Relaxed structures from a DFT study of the aqueous equilibrium [WO4]²⁻ + C4H6O5 ⇌ [WO2(C4H3O5)(OH)]²⁻ + H2O; ligand, in any protonation state: L-malate

They can include metastable forms and fragments. Learned potentials proposed many of the starting structures.

A dissolved species (4 C, 4 H, 8 O and 1 W atoms, charge -2, singlet), relaxed in B3LYP-D4 in a continuum of water:
17
pbc="F F F"
W -1.231 0.98 1.058
O 0.715 1.033 0.86
C 1.304 0.537 -0.323
C 1.51 -0.978 -0.219
C 0.245 -1.777 0.082
O -0.814 -1.146 0.451
O 0.281 -3.016 -0.026
C 0.382 0.882 -1.505
O -0.82 1.165 -1.149
O 0.793 0.846 -2.673
H 2.278 1.026 -0.481
H 1.961 -1.37 -1.143
H 2.225 -1.182 0.595
O -1.628 2.684 1.12
O -1.235 0.498 2.744
O -2.972 0.375 0.44
H -2.993 -0.557 0.168

A dissolved species (4 C, 6 H, 9 O and 1 W atoms, charge -2, singlet), relaxed in B3LYP-D4 in a continuum of water:
20
pbc="F F F"
W 1.956 -0.836 0.129
O 0.875 0.754 0.483
C -0.349 0.727 1.183
C -1.362 1.705 0.601
C -1.861 1.434 -0.823
O -2.491 2.364 -1.387
O -1.66 0.293 -1.344
C -0.838 -0.723 1.265
O 0.037 -1.582 0.856
O -1.941 -1.017 1.736
H -0.165 1.026 2.234
H -0.942 2.722 0.64
H -2.251 1.719 1.252
O 2.173 -2.694 -0.422
O 2.802 -1.014 1.646
O 0.577 -0.953 -1.783
O 3.085 0.006 -0.915
H 1.648 -2.957 -1.195
H 0.991 -0.514 -2.542
H -0.285 -0.459 -1.613

A dissolved species (4 C, 4 H, 8 O and 1 W atoms, charge -2, singlet), relaxed in B3LYP-D4 in a continuum of water:
17
pbc="F F F"
W 2.68 0.767 -0.679
O 1.211 -0.551 -0.558
C -0.158 -0.284 -0.418
C -0.724 -1.083 0.775
C -2.228 -1.295 0.805
O -3.008 -0.274 0.501
O -2.719 -2.37 1.129
C -0.357 1.228 -0.275
O 0.691 1.923 -0.394
O -1.506 1.692 -0.06
H -0.687 -0.592 -1.34
H -0.439 -0.593 1.723
H -0.259 -2.077 0.765
O 2.861 1.775 -2.125
O 3.907 -0.495 -0.872
O 3.203 1.662 0.759
H -2.466 0.568 0.262

A dissolved species (4 C, 6 H, 9 O and 1 W atoms, charge -2, singlet), relaxed in B3LYP-D4 in a continuum of water:
20
pbc="F F F"
W 1.994 -0.803 0.035
O 0.923 0.789 0.369
C -0.285 0.767 1.1
C -1.289 1.786 0.578
C -1.867 1.558 -0.823
O -1.621 0.47 -1.431
O -2.596 2.471 -1.285
C -0.806 -0.676 1.154
O 0.05 -1.549 0.737
O -1.919 -0.949 1.615
H -0.063 1.027 2.154
H -0.829 2.785 0.605
H -2.142 1.828 1.275
O 2.14 -2.636 -0.596
O 2.742 -0.97 1.607
O 0.651 -0.711 -1.914
O 3.226 -0.056 -0.959
H 1.489 -3.274 -0.267
H -0.227 -0.262 -1.712
H 0.429 -1.596 -2.243

A dissolved species (4 C, 4 H, 8 O and 1 W atoms, charge -2, singlet), relaxed in B3LYP-D4 in a continuum of water:
17
pbc="F F F"
W -0.289 2.419 -0.511
O -0.374 0.415 -0.732
C -0.628 -0.509 0.306
C 0.581 -1.44 0.498
C 1.053 -2.119 -0.774
O 1.548 -3.236 -0.787
O 0.949 -1.418 -1.897
C -0.943 0.256 1.593
O -0.855 1.528 1.465
O -1.249 -0.341 2.634
H -1.516 -1.112 0.046
H 1.438 -0.848 0.867
H 0.361 -2.213 1.244
O -1.76 3.394 -0.386
O 1.036 3.224 0.341
O 0.168 2.549 -2.219
H 0.48 -0.549 -1.689

A dissolved species with 12 outer waters (4 C, 28 H, 20 O and 1 W atoms, charge -2, singlet), relaxed in B3LYP-D4 in a continuum of water:
53
pbc="F F F"
W -0.324 -0.011 1.095
O 1.488 0.554 0.549
C 1.905 0.366 -0.785
C 2.5 -1.034 -0.958
C 1.596 -2.161 -0.49
O 0.48 -1.88 0.075
O 1.965 -3.342 -0.668
C 0.687 0.579 -1.694
O -0.435 0.499 -1.066
O 0.807 0.79 -2.907
H 2.666 1.118 -1.044
H 2.767 -1.217 -2.01
H 3.435 -1.101 -0.379
O -1.005 1.533 1.53
O 0.179 -0.686 2.64
O -1.991 -0.906 0.754
H -2.022 -1.872 0.548
O -4.326 2.444 1.956
H -4.246 1.836 1.179
H -5.261 2.694 1.975
O 1.545 1.398 4.139
H 1.789 1.983 3.388
H 1.077 0.654 3.711
O 1.446 -3.127 3.254
H 1.214 -3.775 2.553
H 0.998 -2.295 2.993
O -0.232 4.175 1.266
H -0.614 3.282 1.409
H -0.395 4.347 0.309
O 4.358 -3.905 -1.914
H 3.501 -3.707 -1.465
H 4.455 -4.866 -1.844
O 0.855 -5.026 1.224
H 1.248 -4.487 0.497
H -0.102 -4.915 1.091
O -1.42 1.501 -4.407
H -0.633 1.182 -3.901
H -1.817 0.701 -4.783
O -0.844 4.535 -1.427
H -0.068 4.437 -2
H -1.403 3.743 -1.624
O -2.342 2.261 -1.884
H -1.667 1.637 -1.524
H -2.269 2.088 -2.849
O -1.612 -3.581 0.246
H -0.744 -3.145 0.071
H -1.917 -3.901 -0.617
O -4.033 0.741 -0.199
H -3.574 1.293 -0.869
H -3.34 0.115 0.111
O 2.212 2.906 1.816
H 2.031 2.081 1.312
H 1.431 3.469 1.614

A dissolved species with 12 outer waters (4 C, 28 H, 20 O and 1 W atoms, charge -2, singlet), relaxed in B3LYP-D4 in a continuum of water:
53
pbc="F F F"
W -0.677 1.155 0.579
O 1.2 1.479 0.152
C 1.83 0.726 -0.859
C 2.356 -0.595 -0.286
C 1.31 -1.397 0.465
O 0.142 -0.919 0.625
O 1.627 -2.524 0.93
C 0.801 0.491 -1.974
O -0.414 0.648 -1.592
O 1.143 0.177 -3.124
H 2.671 1.299 -1.277
H 2.78 -1.227 -1.081
H 3.176 -0.382 0.418
O -1.332 2.739 0.187
O -0.497 1.203 2.331
O -2.296 0.155 0.363
H -2.344 -0.845 0.402
O 2.106 -1.71 3.76
H 2.136 -2.096 2.867
H 1.141 -1.572 3.914
O 2.192 1.095 3.361
H 1.289 1.193 2.998
H 2.279 0.126 3.495
O -1.412 3.745 -2.444
H -1.881 2.979 -2.848
H -1.348 3.487 -1.5
O -2.508 1.304 -3.295
H -1.746 0.944 -2.79
H -3.259 1.206 -2.669
O 4.222 -3.433 0.795
H 4.304 -4.023 1.559
H 3.293 -3.102 0.834
O -0.644 -1.209 3.877
H -0.64 -0.409 3.311
H -0.792 -1.962 3.265
O 1.112 3.403 -3.551
H 1.203 2.449 -3.695
H 0.22 3.509 -3.141
O -4.047 3.536 0.171
H -3.084 3.386 0.262
H -4.338 2.734 -0.31
O -0.67 -3.421 2.127
H 0.2 -3.209 1.7
H -0.609 -4.335 2.441
O -4.333 1.074 -1.186
H -5.083 0.462 -1.153
H -3.639 0.681 -0.597
O -2.599 -2.484 0.437
H -3.468 -2.69 0.813
H -1.943 -2.89 1.057
O 3.809 -0.245 -3.722
H 4.197 -0.621 -2.918
H 2.865 -0.086 -3.484

A dissolved species with 12 outer waters (4 C, 30 H, 21 O and 1 W atoms, charge -2, singlet), relaxed in B3LYP-D4 in a continuum of water:
56
pbc="F F F"
W 2.443 -0.444 0.407
O 1.329 1.08 0.962
C 0.343 1.001 1.973
C -0.858 1.881 1.653
C -1.671 1.458 0.436
O -1.545 0.272 0.004
O -2.458 2.304 -0.07
C -0.002 -0.472 2.205
O 0.804 -1.29 1.622
O -0.939 -0.822 2.938
H 0.781 1.352 2.926
H -0.528 2.921 1.527
H -1.544 1.881 2.515
O 2.675 -2.273 -0.161
O 3.567 -0.503 1.731
O 0.66 -0.597 -1.127
O 3.304 0.446 -0.842
H 2.026 -2.711 -0.76
H -0.184 -0.304 -0.68
H 0.488 -1.514 -1.448
O -3.576 0.158 3.129
H -4.051 -0.652 2.892
H -2.63 -0.095 3.066
O -3.544 -1.531 -0.234
H -3.415 -2.011 -1.066
H -2.85 -0.825 -0.237
O -1.104 4.733 -0.517
H -0.243 4.274 -0.644
H -1.704 3.988 -0.299
O -0.177 -3.814 1.02
H -1.115 -3.715 1.304
H 0.211 -2.945 1.274
O -2.622 -2.938 1.982
H -2.994 -2.485 1.189
H -2.063 -2.253 2.402
O -2.395 2.084 -2.796
H -2.932 1.332 -3.088
H -2.516 2.118 -1.813
O 2.637 -4.394 1.691
H 2.769 -3.624 1.095
H 1.671 -4.509 1.673
O 1.199 3.183 -0.891
H 0.92 2.672 -1.689
H 1.217 2.5 -0.185
O 0.315 1.541 -2.94
H 0.419 0.731 -2.398
H -0.657 1.716 -2.956
O 4.003 3.199 -0.847
H 3.039 3.378 -0.912
H 4.012 2.223 -0.815
O 0.515 -3.271 -1.514
H 0.13 -3.627 -0.669
H 0.429 -3.958 -2.192
O 3.073 1.028 -3.579
H 2.141 1.311 -3.62
H 3.196 0.811 -2.629

A dissolved species with 12 outer waters (4 C, 30 H, 21 O and 1 W atoms, charge -2, singlet), relaxed in B3LYP-D4 in a continuum of water:
56
pbc="F F F"
W 1.266 -0.171 0.515
O 0.312 1.536 0.698
C -0.985 1.639 1.248
C -1.829 2.716 0.575
C -2.331 2.407 -0.831
O -1.906 1.379 -1.436
O -3.18 3.2 -1.326
C -1.643 0.254 1.219
O -0.837 -0.699 0.873
O -2.824 0.089 1.529
H -0.891 1.904 2.318
H -1.257 3.656 0.541
H -2.709 2.923 1.202
O 1.394 -1.995 -0.048
O 1.653 -0.423 2.211
O 0.37 0.061 -1.578
O 2.745 0.504 -0.165
H 1.104 -2.721 0.591
H -0.485 0.573 -1.522
H 0.169 -0.797 -2.026
O 3.139 1.988 -2.433
H 3.079 1.4 -1.644
H 4.011 2.407 -2.366
O -4.049 5.398 0.027
H -3.73 4.595 -0.459
H -4.671 5.822 -0.582
O 3.311 -4.457 2.436
H 3.638 -3.521 2.489
H 3.82 -4.862 1.719
O 0.729 -3.872 1.669
H 1.631 -4.168 1.945
H 0.406 -3.339 2.433
O 4.06 -1.846 2.643
H 4.521 -1.556 1.821
H 3.208 -1.361 2.603
O 5.133 -0.842 0.272
H 5.202 -1.518 -0.419
H 4.315 -0.341 0.052
O 0.014 -2.1 3.698
H 0.586 -1.426 3.265
H 0.457 -2.305 4.535
O 0.04 -2.545 -2.407
H -0.836 -2.63 -1.959
H 0.665 -2.585 -1.651
O -5.062 1.932 -2.937
H -4.391 2.431 -2.414
H -4.727 1.016 -2.902
O -3.478 -0.511 -2.528
H -3.136 -0.724 -3.41
H -2.893 0.22 -2.199
O -2.267 -2.45 -0.874
H -2.768 -1.797 -1.415
H -1.799 -1.907 -0.206
O 1.089 3.513 -1.179
H 1.804 3.072 -1.684
H 0.81 2.836 -0.528
